* Ti<sub>3</sub>SiC<sub>2</sub> (P6<sub>3</sub>/mmc), Zr<sub>Ti</sub>, most favorable crystallographically distinct site: PBEsol on r2SCAN geometries (remark: not checked against measurements) solution energy of Zr relative to bulk Zr and bulk Ti 0.41 eV
* porous OSG low-k dielectric (SiCOH) with Si:CH3 = 3:2 (represented by Si<sub>27</sub>C<sub>18</sub>O<sub>45</sub>H<sub>54</sub>), reaction Si-CH3 + HBr → Si-Br + CH4 of one molecule with one Si-CH3 bond, single site chosen for a low-energy product: bond length 1.84 Å, Si under attack with 3 O and 1 C neighbors, departing C with 3 H and 1 Si neighbors and angles to the bond of 110°, 111° and 111°: r2SCAN+rVV10 (remark: this method missed its lab check on reaction energies; the glass is a bond-switching model) reaction energy E<sub>rxn</sub> (w.r.t. the isolated molecule and bare glass, by-product outgassed, negative if downhill) -1.05 eV
* aqueous species Ce(C<sub>3</sub>H<sub>2</sub>O<sub>4</sub>)<sub>2</sub>(OH)(H<sub>2</sub>O)<sub>2</sub>²⁻, pentagonal bipyramidal, doublet, ligand bound by 4 carboxyl O; ligand, in any protonation state: malonate: ωB97M-V/SMD//B3LYP-D4 with 12 explicit outer waters summed IAO partial charge of the outer waters -0.58 e
* Ir(111) (clean surface), ordered monolayer of the amine C12H27N (R-NH2 → RNH2*, R = dodecyl), 3.93 molecules/nm², 1 per cell: rev-vdW-DF2 (remark: not checked against measurements) Φ<sub>bare</sub> 5.78 eV
* ferroelectric orthorhombic HfO<sub>2</sub>, v<sub>O</sub>–Si<sub>Hf</sub> pair, charge +1, spin 1/2, on the O site with 4 Hf at a mean 2.18 Å, about C1 symmetry, nucleus: Hf with 6 O at 2.05 to 2.24 Å, 3.37 Å from the atom with the most spin: r2SCAN on HSE06 geometries (remark: the electron may be partly the host's own) spin density integrated over the atom's Voronoi cell 0.148 electrons
* BAs (F-43m) at 6.25% Te occupancy of the As site (2.3×10²¹ Te atoms per cm³), periodic dopants in charge state q = 0, undoped lattice parameters from r2SCAN: DFT-r2SCAN (remark: the same calculation in HSE06 missed its lab check) change in the electron optical mass on including SOC (rigid bands of the undoped host filled with as many electrons) 0.0 %
* diffusion of the pair of substitutional Zn and a vacancy on Ru sites along the Σ5 (310)[001] symmetric tilt grain boundary in CsCl-type RuAl: DFT-r2SCAN (remark: not checked against measurements; a path might leave an antisite behind) migration energy along [1-30] 4.43 eV, lowest activation energy for migration along the boundary minus that in the bulk -0.52 eV, migration barrier in the easiest direction minus the bulk's, plus the segregation energy -1.89 eV
* amorphous oxide with a metal composition of In:Ga:Zn = 1:2:1, O atom (bonded to 2 Ga and 1 Zn; 3.51 Å from the defect) at interstitial H (charge -1; as H on metal; nearest metals In at 1.7 Å, Ga at 1.8 Å, Ga at 2.5 Å, Zn at 3.1 Å and Ga at 3.4 Å): DFT-r2SCAN (remark: not checked against measurements; a learned potential made the glass; usually not the lowest form at this charge; includes a lasting rearrangement of the glass; without the cell's charged background, about 0.2 eV higher per unit of positive charge; with the core hole its sign may differ) ΔE<sub>B</sub>(O 1s, initial state) with respect to the pristine-film O average 0.28 eV, initial-state chemical shift of the O 1s XPS binding energy from the same atom's defect-free value -0.46 eV